DFT results

With LAK on r²SCAN geometries, we obtain for an O atom (bonded to 2 Ga and 1 Zn; 3.25 Å from the defect) at an O vacancy (charge 0; the missing O was bonded to 2 In and 1 Zn; nearest metals In at 1.8 Å, In at 1.8 Å, Zn at 2.9 Å, Zn at 3.4 Å and Ga at 3.6 Å) in amorphous InGaZnO4 (remark: such values missed their lab check; a learned potential made the glass) a ¹⁷O NMR quadrupolar coupling parameter C_Q of 5.69 MHz.